Calculated properties

Al3GaSiO8 (Cm); r2SCAN+D3(BJ)-ATM (remark: doubtful: it includes the strain energy of another functional's geometry); formation energy referenced to the C2/m phases of Al4SiO8 and Ga4SiO8: 9.688 meV/atom